* nickel digermanide [C2/m, monoclinic], uniaxial [100] strain of -1.5%: DFT (r2SCAN) longest Ni–neighbour distance in the first coordination sphere 2.628 Å, average transverse strain 0.534 %
* WCu2Al8 [C2/m, monoclinic]: DFT-PBEsol volume per atom 15 Å³ per atom
* Sn4S3Te [Amm2], +0.8% biaxial strain in the (100) plane: AM05 elastic strain energy 0.994 meV/atom, ⟨σ∥⟩ (tension positive) 0.712 GPa
* Ti5Co7 [P-3m1]: DFT-PBEsol volume per atom 12 Å³ per atom
* SnSeTe [C2/m, monoclinic], in the PtSeTe lattice: rVV10 N(E) within ~0.2 eV of EF 0.379 states/eV per atom, G_VRH 17.93 GPa, modulus of elasticity (Hill average) 50.84 GPa, Voigt-Reuss-Hill Poisson ratio ν_VRH 0.418
* orthorhombic silicon diselenide, +3% (001) biaxial strain: r2SCAN+D3(BJ) longest Si–neighbour distance in the first coordination sphere 2.282 Å, perpendicular strain ε⊥ along the (001) normal -0.089 %
* MnRh2S4 [Fd-3m]: DFT-PBEsol me* 0.47 m_e
* Cu2ZnSnS3Se [Cc, monoclinic], +3% (001) biaxial strain: DFT (r2SCAN) N(E) within ~0.4 eV of EF 0.296 states/eV per atom, elastic strain energy 11.70 meV/atom, ⟨σ∥⟩ (tension positive) 3.117 GPa